| Compound | Case | Theory | Binding energy (positive if they attract) (F_O(+1) + Ti_Mg(+2) → F_O–Ti_Mg(+3)) [eV] | Binding energy (positive if they attract) (F_O(+1) + Ti_Mg(+1) → F_O–Ti_Mg(+2)) [eV] | Binding energy (positive if they attract) (F_O(+1) + Ti_Mg(0) → F_O–Ti_Mg(+1)) [eV] |
|---|---|---|---|---|---|
| rock-salt magnesium monoxide | F–Ti defect pair (FO–TiMg) | r2SCAN | -1.22 | -0.68 | 0.03 |